| compound | space group | case | theory | volume [Å³ per atom] |
|---|---|---|---|---|
| Cd5SSe3Te | #160 | +2.4% axial strain in the [11-20] direction | hybrid DFT (HSE06) | 30 |
| KTl2TaO4 | #8 | - | hybrid DFT (HSE06) | 22 |